(101) surface of α-cristobalite SiO₂ with 4.9 Q³ silanols per nm², reaction Sn-O-H* + AlMe3 → Sn-O-AlMe2* + CH4 (next cycle's ligand exchange; following O-H* + SnCl4 → O-SnCl3* + HCl and then O-SnCl3* + H2O → O-SnCl2(OH)* + HCl and then O-SnCl2(OH)* + H2O → O-SnCl(OH)2* + HCl and then O-SnCl(OH)2* + H2O → O-Sn(OH)3* + HCl; the grafted Sn is bonded to one O and one OH of the surface), 1.63 nm² surface cell / r2SCAN+rVV10 (remark: the starting surface has a lower form) / highest occupied level of the slab relative to the vacuum level after the reaction and removal of any gaseous product -6.04 eV / slab LUMO energy relative to vacuum after the reaction step (any gaseous product removed) -3.00 eV / shift in the cell's dipole toward the vacuum after the step and purge of any gaseous product, referenced to the pre-step surface -0.10 e Å